r2SCAN meta-GGA predicts that an O atom (bonded to 4 In; 2.70 Å from the defect) at interstitial H (charge -1; as H on metal; nearest metals In at 1.8 Å, In at 2.2 Å, In at 2.8 Å, In at 3.4 Å and In at 3.5 Å) in In2O3 (amorphous) (remark: such values missed their lab check; a learned potential made the glass; usually not the lowest form at this charge) has a ¹⁷O quadrupolar coupling constant C_Q of -2.18 MHz and an asymmetry parameter of the nuclear quadrupole interaction of 0.77.
DD-PBE0 on HSE06 geometries gives the (C_O + V_O) complex in HfO2 (space group Pca2_1, orthorhombic) (net charge -1, electron spin 1/2, host O sites with 3 bonds to Hf averaging 2.10 Å and 4 averaging 2.18 Å, symmetry close to C1) (remark: this charge is never the stable one; the electron may be partly the host's own) a total carbon spin population of 0.07 electrons, a total hafnium spin population of 0.63 electrons and a total oxygen spin population of 0.30 electrons.